Computed values

[HSE06 on r2SCAN geometries] a-InGaZnO4 at a low density of 5.53 g/cm³, O atom (bonded to 2 In, 1 Ga and 1 Zn; 2.63 Å from the defect) at an O vacancy holding one H (charge -1; as H on metal; the missing O was bonded to 1 In, 1 Ga and 1 Zn; nearest metals Zn at 1.8 Å, In at 2.4 Å, Ga at 2.8 Å, In at 2.9 Å and Zn at 3.0 Å) (remark: such values missed their lab check; a learned potential made the glass; metals trap two of the electrons, and in HSE06 such forms are almost never as stable as charge +1; includes a lasting rearrangement of the glass): ¹⁷O C_Q = -2.14 MHz